Computed values

compound & symmetry & theory & E$_{form}$ [eV atom⁻¹] \\
\hline
TaMoN & P4/nmm, no. 129 & GGA-PBEsol & -0.9 \\
Rb2MgBr4 & I4/mmm & r²SCAN+rVV10 & -1.9 \\